At the transition-state theory on r²SCAN+rVV10 level, the reaction Ta-O-H* + SiCl4 → Ta-O-SiCl3* + HCl (next cycle's ligand exchange; following O-H* + TaCl5 → O-TaCl4* + HCl and then O-TaCl4* + H2O → O-TaCl3(OH)* + HCl and then O-TaCl3(OH)* + H2O → O-TaCl2(OH)2* + HCl and then O-TaCl2(OH)2* + H2O → O-TaCl(OH)3* + HCl and then O-TaCl(OH)3* + H2O → O-Ta(OH)4* + HCl; the grafted Ta is bonded to one O and one OH of the surface) on (101) surface of α-cristobalite SiO2 with 4.9 Q³ silanols per nm² (periodic cell with a 1.63 nm² cross section) (remark: this method missed its lab check on barriers) shows a common logarithm of the rate coefficient in s⁻¹ for reaction from the adsorbed state at T = 300 °C of 8.4 and a common logarithm of the rate coefficient in s⁻¹ for reaction from the adsorbed state at T = 400 °C of 9.2.
At the DFT-PBEsol level, a CuInP2S6-type monolayer of CuBiP2Se6 at the transition state of uniform polarization reversal (the polar form is taken with its dipole pointing up, doped by two symmetric gates, carriers at 300 K, atoms held fixed) (remark: not checked against measurements) shows an electronic free energy relative to its polar form with 10×10¹³ holes per cm² of -82.93 meV per 10-atom cell, an electronic free energy relative to its polar form with 3×10¹³ holes per cm² of -6.41 meV per 10-atom cell, an electronic free energy relative to its polar form with 1×10¹³ holes per cm² of 21.61 meV per 10-atom cell, an electronic free energy relative to its polar form with no carriers of 36.84 meV per 10-atom cell, an electronic free energy relative to its polar form with 1×10¹³ electrons per cm² of 39.91 meV per 10-atom cell and an electronic free energy relative to its polar form with 3×10¹³ electrons per cm² of 39.61 meV per 10-atom cell.
According to transition-state theory on RPBE, Nb_1 on Al(100) (remark: the same calculation in r2SCAN+rVV10 missed its lab check on barriers; the adatom is metastable, as it's lower once it enters or rearranges the surface; functionals disagree on its spin; the prefactor is assumed, and may be tenfold off) has an atomic exchange rate per path, adatom with surface atom, at 25 °C of 2.4e+10 s⁻¹, an atomic exchange rate per path, adatom with surface atom, at 100 °C of 9.1e+10 s⁻¹ and an atomic exchange rate per path, adatom with surface atom, at 250 °C of 4.6e+11 s⁻¹.
According to DD-PBE0 on HSE06 geometries, the (H(i) + H(i)) complex in theta-aluminium oxide [C2/m] (charge -1, spin 1/2, about C1 symmetry, nucleus: H with 2 Al at 1.62 to 1.63 Å, part of the defect, 2.18 Å from the atom with the most spin) (remark: this charge is never the stable one) has an isotropic component of the ¹H hyperfine tensor of -0.01 MHz, a ¹H anisotropic hyperfine constant b (A∥ = a + 2b) of 4.05 MHz and a Voronoi spin population of the atom of -0.001 electrons.